Formula & System & Functional & Remark & Result \\
\hline
($\bar{1}$11) facet of monoclinic HfO$_{2}$ bearing 2.3 terminal and 2.3 bridging hydroxyl (OH) groups per square nanometer & reaction O-H* + MoO2Cl2 → O-MoO2Cl* + HCl at a full inhibitor layer of butanethiol (bound by BuSH + OH* → C4H9S* + H2O; 3.8 per nm²), less one molecule per cell,, lateral cell area: 1.31 nm² & optB88-vdW//r2SCAN+rVV10 & not checked against measurements & net reaction energy with reactants and products at infinite separation 0.01 eV \\
clean (100)-oriented TiN surface & reaction [C2H3O2]* + Ru(cymene)(chd) → [C2H3O2]Ru(cymene)* + chd (Ru(cymene)(chd) = (1,3-cyclohexadiene)(p-cymene)ruthenium) at a full inhibitor layer of acetic acid (bound by AcOH → C2H3O2* + ½ H2; 5.6 per nm²), lateral cell area: 1.78 nm² & rev-vdW-DF2//r2SCAN+rVV10 & not checked against measurements; from a constrained structure, not a true saddle; its electronic state is in doubt & apparent barrier (transition state vs. separated reactants) 4.75 eV; reaction barrier from the adsorbed state 5.25 eV \\
methylated amorphous SiO2 (a model of SiOCH), with 2.8 Si-CH3 and 1.4 OH per nm², carrying the product of O-H* + Ru(EtCp)(NC4H4) → O-Ru(EtCp)* + pyrrole & H2 adsorbed, 1.45 nm² cell & optB88-vdW//r2SCAN+rVV10 & not checked against measurements; one patch of a glass that a learned potential made; the reference surface relaxed to a lower form; the slab may have a lower form & energy change on adsorption of the intact molecule (negative if bound) -0.48 eV \\
bare Ru(0001) & reaction [C6H4FN]H* + Ru(EtCp)2 → [C6H4FN]Ru(EtCp)* + EtCpH (Ru(EtCp)2 = bis(ethylcyclopentadienyl)ruthenium) at a full inhibitor layer of FC6H4NH2 (bound by FC6H4NH2 → C6H5NF* + ½ H2; 2.5 per nm²), less one molecule per cell,, 1.57 nm² cell, gas at 10 Pa & transition-state theory on r2SCAN+rVV10 & not checked against measurements; with estimated vibrations & log10 of the net rate per site in s⁻¹ at 150 °C, for this reaction in the absence of competing ones -21.0; log10 of the net rate per site in s⁻¹ at 250 °C, for this reaction in the absence of competing ones -17.3; log10 of the net rate per site in s⁻¹ at 350 °C, for this reaction in the absence of competing ones -14.7 \\
bare W(110) & reaction C6H13F3NSi* → C3H4F3* + C3H9NSi* at a full inhibitor layer of (dimethylamino)dimethyl(3,3,3-trifluoropropyl)silane (bound by SiMe2(C2H4CF3)(NMe2) → SiC6H13NF3* + CH3*; 1.3 per nm²), 1.48 nm² cell & r2SCAN+rVV10 & this method missed its lab check on layers' densities and losses; the products may lie far above their lowest places & ΔE$_{rxn}$ to the adsorbed products 0.13 eV \\
Mo(110)-(2×1)-O (0.5 ML, threefold hollow sites) & HfCl4 adsorbed on a full inhibitor layer of aniline (bound by aniline → C6H6N* + ½ H2; 3.9 per nm²), less one molecule per cell,, surface cell area 1.82 nm², p = 10 Pa & transition-state theory on rev-vdW-DF2//r2SCAN+rVV10 & not checked against measurements; it binds more strongly between the inhibitors; rates may be too high at low temperature; with estimated vibrations & log10 of the equilibrium fractional coverage by the intact molecule at 250 °C, ignoring reactions -8.3 \\
clean Cu(111) & reaction Ru(tmm)(CO)3 → Ru(tmm)(CO)2* + CO* (Ru(tmm)(CO)3 = tricarbonyl(trimethylenemethane)ruthenium) at a full inhibitor layer of aniline (bound by aniline → C6H6N* + ½ H2; 5.4 per nm²), less one molecule per cell,, surface cell area 1.48 nm², p = 10 Pa & transition-state theory on r2SCAN+rVV10 & not checked against measurements; a surface atom is drawn up, over an unknown barrier; from a constrained structure, not a true saddle; with estimated vibrations & log10 of the prefactor of the reaction from the adsorbed state in s⁻¹ at 250 °C 12.6; log10(k/s⁻¹) from the adsorbed state at 250 °C -19.7 \\
a-Al$_{2}$O$_{3}$ slab with 7.2 surface OH per nm² & reaction O-H* + MoO2Cl2 → O-MoO2Cl* + HCl at a full inhibitor layer of trimethoxy(phenyl)silane (bound by SiPh(OMe)3 + H* → SiC8H11O2* + CH4O; 1.8 per nm²), surface cell area 1.11 nm², p = 10 Pa & transition-state theory on optB88-vdW//r2SCAN+rVV10 & not checked against measurements; one patch of a glass that a learned potential made; the slab has a lower form; with estimated vibrations & Arrhenius activation energy E$_{a}$ with the adsorbed state as initial state, T = 400 °C 0.91 eV; log10(k/s⁻¹) from the adsorbed state at 400 °C 6.4; lg(k$_{rev}$/s⁻¹), T = 400 °C 12.5; lg of the reactive collision probability at the surface at 400 °C -6.3 \\